DFT results

* Mn1 Na2 S4 Sn1 [I-4]: SCAN+rVV10 largest spin moment on one atom 4.371 μB
* N5 Ta2 W3 [P-6m2]: DFT-PBEsol phonon-limited resistivity at 300 K 38 μΩ cm
* Sc3In3TiSe8 [R-3m]: PET-OMAD-S+D3(BJ) (machine-learned potential) shear modulus (Hill average) 30.48 GPa, Young's modulus (Hill average) 74.20 GPa, elastic constant C11 88.45 GPa, elastic constant C12 20.93 GPa, elastic constant C13 25.18 GPa, elastic constant C33 74.96 GPa
* Ca3GaO [Pm-3m]: DFT-r2SCAN (remark: without LO-TO splitting) highest zone-center phonon frequency 306 cm-1
* Al6 Ni1 Pt1 Rh4 [I4/mmm]: optB86b-vdW (remark: doubtful: it includes the strain energy of another functional's geometry) formation energy -1.0 eV/atom
* Ag1 Au3 Ti2 [P4mm]: DFT-HSE06 net magnetic moment 0.2 μB/atom
* Na2 O6 Te1 Ti1 [R3], biaxially strained by -1.6% in the (0001) plane: DFT-HSE06 strain normal to the (0001) plane 0.917 %
* Cs2SrCdCl6 [Fm-3m]: DFT-PBEsol (remark: doubtful: two programs disagree under PBEsol) hole mass (harmonic mean over directions) 1.757 m_e